Calculated properties

- Sb4S3Te3 [#10], nanosheet, 3 layers: r2SCAN+D3(BJ) (remark: doubtful: the cells may differ in a second way, such as a distortion that only some of them made, so their differences needn't come from the stated change) CBM depth below vacuum 4.79 eV
- ZnGa2SiAs4 [#121]: HSE06 hybrid DFT (remark: doubtful) conduction-band effective mass 0.08 m₀
- M'-type gadolinium tantalate, substitutional Co impurity at the Ta site (Co_Ta), 1 in 4: DFT (PBEsol) cell parameter a 5.112 Å, unit-cell edge length b 5.455 Å, unit cell dimension c 5.296 Å, mean distance between the dopant and its 6 nearest neighbours 1.890 Å, ΔV/V (per-atom volumes) -1.887 %
- AgTeSe4(110) surface [#13], 7.9 Å film: DFT (PBEsol) surface energy per unit area 0.11 J/m2
- platinum ditelluride (PtTe2) [#164], substitutional Co impurity at the Pt site (Co_Pt), 1 in 9: HSE06 hybrid DFT mean density of states in a window of roughly ±0.4 eV centred on EF 0.227 states/eV per atom
- CsRbO2Cl(010) surface [#8], 4.9 Å film: DFT (PBEsol) calculated energy gap 0.00 eV
- NbVO5(100) surface [#129], 16.9 Å film: HSE06 hybrid DFT surface energy per unit area 0.64 J/m2
- K2TiBr4I2(001) surface [#12], 6.2 Å film: HSE12 (remark: doubtful: it includes the strain energy of another functional's geometry) surface energy per unit area 0.04 J/m2
- Zr3Cr8Al [P3m1], Hf substituting for Zr (next to 12 Cr and 4 Zr), 1 in 9: optB88-vdW (remark: doubtful: it includes the strain energy of another functional's geometry) ΔE_sub -0.19 eV
- Ti4CuAl3(11-20) surface [#160], 5.7 Å film: r2SCAN meta-GGA (remark: doubtful: the cells may differ in a second way, such as a distortion that only some of them made, so their differences needn't come from the stated change) surface energy per unit area 1.53 J/m2
- Pd6ZnIn5 [C2/m], (010) surface, 13.7 Å film: r2SCAN+SOC work function Φ 4.52 eV
- MgCd4Zn2Te7 [#44], substitutional Al impurity at the Zn site (Al_Zn) (site 1 of 2), 1 in 4: r2SCAN meta-GGA cell parameter a 4.566 Å, unit-cell edge length b 4.571 Å, unit cell dimension c 44.89 Å, mean distance between the dopant and its 4 nearest neighbours 2.701 Å, ΔV/V (per-atom volumes) 1.273 %
- YPdBi2(100) surface [#129], 4.6 Å film: DFT (PBEsol) ⟨dNN⟩ 2.825 Å, extent of the slab's atomic coordinates along the surface normal 3.816 Å, shortest interatomic distance 2.726 Å
- MgZrNi [#189]: HSE06 hybrid DFT mean density of states in a window of roughly ±0.4 eV centred on EF 0.654 states/eV per atom
- CaZnO2 [#59]: optB88-vdW+U conduction-band effective mass 0.32 m₀
- V3Pd6CuAg2 [Cmmm]: DFT (PBEsol) formation energy from the elements -0.18 eV/atom
- Y2FeIrGa4 [Amm2], (010) surface, 8.4 Å film: HSE06 hybrid DFT (remark: not the ground state) work function Φ 4.02 eV
- Y2SnN [R-3m], (11-20) surface, 5.2 Å film: DFT (PBEsol) calculated energy gap 0.00 eV
- Mg3Ga2Si3N8 [#81], neutral Mg on the Ga site (Mg_Ga) (site 2 of 2), 32-atom cell: optPBE-vdW total magnetization of the cell 0.967 μB, largest local magnetic moment (spin contribution) 0.088 μB
- TlSe-type InGaTe2(100) surface, 16.5 Å film: HISS calculated energy gap 0.58 eV
- BaPtZn [#194]: r2SCAN+SOC mean density of states in a window of roughly ±0.4 eV centred on EF 0.419 states/eV per atom
- Ga2GeO5 [#58], substitutional Cr impurity at the Ge site (Cr_Ge), 1 in 4: r2SCAN meta-GGA (remark: doubtful) largest local magnetic moment (spin contribution) 1.644 μB
- NbW [Fd-3m], (111) surface, 11.1 Å film: PBEsol+DMFT maximum dynamically screened moment of a d shell in the paramagnetic state 0.204 μB, maximum equal-time d-shell moment 1.793 μB, m*/m_band 1.072
- MgCd2Zn5O8 [#6]: r2SCAN meta-GGA cell parameter a 5.717 Å, unit-cell edge length b 3.307 Å, unit cell dimension c 10.85 Å